Compound  Symmetry  Case  expt.  Theory  Remark  Result
Mo6S8Sr  R-3  P_{S} defect (3-fold site), 1-in-16 replacement  -  DFT (r2SCAN)  -  cell parameter a 9.264 Å; unit-cell parameter c 11.70 Å; average distance from the impurity site to the 3 nearest atoms 2.411 Å; per-atom volume change ΔV/V0 0.227 %
C5Si2Ti2W  R3m  neutral V_{Si} defect (site 1 of 2), calculated in a cell of 40 atoms  -  DFT-PBEsol  doubtful: the average over energy may be far from the value at the Fermi level itself, and can even change the other way  density of states N(E) averaged over approximately EF ± 0.4 eV 0.274 states/eV per atom
BaO3Sn2  C2/c  -  -  hybrid DFT (HSE06)  -  computed largest gap near EF 1.729 eV; computed HOMO-LUMO energy gap ΔEHL 1.729 eV
RuSn2  I4/mcm  Bi_{Ru} defect, 25% Bi substitution  -  DFT-PBEsol  -  density of states N(E) averaged over approximately EF ± 0.4 eV 0.466 states/eV per atom
Rh  Fm-3m  (001) surface, 17.0 Å film  Rh (Fm-3m): work function = 4.98 eV (thermionic emission)  WC  -  workfunction 5.21 eV
Ti4NbGe3  I4/mcm  -  -  HISS  -  density of states N(E) averaged over approximately EF ± 0.4 eV 0.489 states/eV per atom
Al5CuNi2Ti2(100) surface  P4/mbm  d_slab = 8.7 Å  -  DFT-PBEsol  -  surface energy σ 2.10 J m-2
CHf2N2Nb  I4mm  Ti_{Hf} defect (next to 4 C and 2 N), 1-in-10 replacement  -  DFT (r2SCAN)  -  density of states N(E) averaged over approximately EF ± 0.4 eV 0.303 states/eV per atom